1. Au2NiGa (space group I4/mmm, #139): r2SCAN meta-GGA near-Fermi-level density of states (DOS, window half-width ≈ 0.4 eV) 0.479 states/eV per atom
2. Cr3Si-type Mo3Al: HSE06 hybrid DFT near-Fermi-level density of states (DOS, window half-width ≈ 0.4 eV) 0.367 states/eV per atom
3. BaSr3In4As4 (space group I4mm, #107): GGA-PBEsol near-Fermi-level density of states (DOS, window half-width ≈ 0.4 eV) 0.346 states/eV per atom
4. WPtRhCo (space group Ama2), 1 + 1 superlattice: HSE06 hybrid DFT near-Fermi-level density of states (DOS, window half-width ≈ 0.4 eV) 0.473 states/eV per atom, spin polarisation of the electronic states near the Fermi level 4.60 %, largest atomic spin magnetic moment 2.068 μB
5. Hf2WAl2Ga (space group C2/m, #12): rSCAN near-Fermi-level density of states (DOS, window half-width ≈ 0.4 eV) 0.541 states/eV per atom
6. PdB (space group Pnma): GGA-PBEsol near-Fermi-level density of states (DOS, window half-width ≈ 0.4 eV) 0.395 states/eV per atom
7. ZrCrV4C2 (space group C2/m), 2 + 2 superlattice: TM near-Fermi-level density of states (DOS, window half-width ≈ 0.4 eV) 0.683 states/eV per atom
8. BaSrMgZnSi2 (space group Pm, #6), (2,2) superlattice: HSE06 hybrid DFT near-Fermi-level density of states (DOS, window half-width ≈ 0.4 eV) 0.098 states/eV per atom
9. YNiPtB2C (space group Cmme, #67), (1,1) superlattice: MN12-L near-Fermi-level density of states (DOS, window half-width ≈ 0.4 eV) 0.349 states/eV per atom
10. BaCrNiAs2 (space group I-4m2, #119): r2SCAN meta-GGA (remark: doubtful) near-Fermi-level density of states (DOS, window half-width ≈ 0.4 eV) 0.378 states/eV per atom, spin polarisation of the electronic states near the Fermi level 78.70 %, largest atomic spin magnetic moment 2.839 μB
11. B2 PdAl (space group Pm-3m, #221): HSE06 hybrid DFT near-Fermi-level density of states (DOS, window half-width ≈ 0.4 eV) 0.259 states/eV per atom, Voigt–Reuss–Hill shear modulus 58.17 GPa, Young's modulus E in the Hill approximation 156.4 GPa, C11 209.9 GPa, C12 145.6 GPa, C44 86.50 GPa
12. LaV2Si2C (space group P4/mmm): GGA-PBEsol near-Fermi-level density of states (DOS, window half-width ≈ 0.4 eV) 0.646 states/eV per atom
13. La2FeRuAl6 (space group P4/mmm, #123), (2,2) superlattice: HSE06 hybrid DFT near-Fermi-level density of states (DOS, window half-width ≈ 0.4 eV) 0.239 states/eV per atom
14. Mg2RuAg (space group P4/mmm, #123): r²SCAN+SOC near-Fermi-level density of states (DOS, window half-width ≈ 0.4 eV) 0.492 states/eV per atom
15. Ta2NbW3 (space group R-3m, #166): r²SCAN+SOC near-Fermi-level density of states (DOS, window half-width ≈ 0.4 eV) 0.637 states/eV per atom
16. Hf2RhAu3 (space group P4mm, #99): rev-vdW-DF2 near-Fermi-level density of states (DOS, window half-width ≈ 0.4 eV) 0.450 states/eV per atom
17. Co2Zn2SnGe (space group Amm2), 1 + 1 superlattice: vdW-DF near-Fermi-level density of states (DOS, window half-width ≈ 0.4 eV) 0.613 states/eV per atom
18. CuAuS2F2 (space group P2/c, #13), (2,2) superlattice: HISS+SOC near-Fermi-level density of states (DOS, window half-width ≈ 0.4 eV) 0.212 states/eV per atom
19. Hf2Ti2Fe3Ir (space group P4mm), 2 + 2 superlattice: r2SCAN meta-GGA (remark: doubtful) near-Fermi-level density of states (DOS, window half-width ≈ 0.4 eV) 0.593 states/eV per atom, spin polarisation of the electronic states near the Fermi level 7.48 %, largest atomic spin magnetic moment 1.659 μB, local orbital moment on the most magnetic species 0.026 μB
20. La2Co2Si3Ge3 (space group Pmn21, #31), (2,2) superlattice: GGA-PBEsol near-Fermi-level density of states (DOS, window half-width ≈ 0.4 eV) 0.374 states/eV per atom
21. TaNi (space group Pmma, #51): GGA-PBEsol near-Fermi-level density of states (DOS, window half-width ≈ 0.4 eV) 0.961 states/eV per atom, maximum zone-centre phonon frequency ω_max of the modelled cell 226.7 1/cm
22. Sc3BiSbTe (space group P2/m, #10), (1,1) superlattice: r2SCAN meta-GGA near-Fermi-level density of states (DOS, window half-width ≈ 0.4 eV) 0.448 states/eV per atom
23. Hf2Zr2C (space group P4/mmm), 3 + 3 superlattice: vdW-DF-cx near-Fermi-level density of states (DOS, window half-width ≈ 0.4 eV) 1.122 states/eV per atom
24. LiPd2 (space group Fd-3m): BLYP near-Fermi-level density of states (DOS, window half-width ≈ 0.4 eV) 0.522 states/eV per atom
25. B1 MnO: r2SCAN meta-GGA (remark: not the ground state) near-Fermi-level density of states (DOS, window half-width ≈ 0.4 eV) 0.146 states/eV per atom, spin polarisation of the electronic states near the Fermi level 85.42 %, largest atomic spin magnetic moment 4.545 μB [experiment: ordered moment = 4.58 μB (for Mn)]
26. CrW3 (space group Immm): OFR2 near-Fermi-level density of states (DOS, window half-width ≈ 0.4 eV) 0.560 states/eV per atom
27. Cu3Ag3Al2 (space group Pmm2), 1 + 1 superlattice: GGA-PBEsol near-Fermi-level density of states (DOS, window half-width ≈ 0.4 eV) 0.309 states/eV per atom, Voigt–Reuss–Hill shear modulus 42.93 GPa, Young's modulus E in the Hill approximation 116.2 GPa, maximum zone-centre phonon frequency ω_max of the modelled cell 295.1 1/cm, Poisson's ratio (Hill) 0.353, polycrystalline longitudinal elastic wave velocity vl 4.768 km s⁻¹
28. Hf3Zr3MnInBi (space group P3, #143), (2,2) superlattice: r2SCAN meta-GGA near-Fermi-level density of states (DOS, window half-width ≈ 0.4 eV) 0.937 states/eV per atom
29. V2Ru3Ir3 (space group R-3m, #166), (1,1) superlattice: GGA-PBEsol near-Fermi-level density of states (DOS, window half-width ≈ 0.4 eV) 0.824 states/eV per atom, Voigt–Reuss–Hill shear modulus 186.0 GPa, Young's modulus E in the Hill approximation 470.4 GPa, Poisson's ratio (Hill) 0.264, polycrystalline longitudinal elastic wave velocity vl 6.191 km s⁻¹, isotropic aggregate VS 3.504 km s⁻¹
30. CaPbCu4O6 (space group Pmm2, #25), (1,1) superlattice: LAK near-Fermi-level density of states (DOS, window half-width ≈ 0.4 eV) 0.296 states/eV per atom
31. Co2LiGe (space group Fm-3m, #225): WC (remark: doubtful: the average over energy may be far from the value at the Fermi level itself, and can even change the other way) near-Fermi-level density of states (DOS, window half-width ≈ 0.4 eV) 0.879 states/eV per atom
32. Y2RuZnC (space group P4/mmm, #123): HSE06 hybrid DFT near-Fermi-level density of states (DOS, window half-width ≈ 0.4 eV) 0.254 states/eV per atom